formula  functional  remark  Cl_Ru–V_Ru pair migration barrier along [1-100] [eV]  Cl_Ru–V_Ru pair migration barrier along [11-2-3] [eV]  Cl interstitial(cy) migration barrier along [1-100] [eV]  Cl interstitial(cy) migration barrier along [11-2-3] [eV]
Cl diffusion along the symmetric tilt grain boundary of hcp Ru with boundary plane (11-22) and tilt axis [1-100]  DFT (PBEsol)  the same calculation in r2SCAN missed its lab check  2.96  2.16  2.37  1.60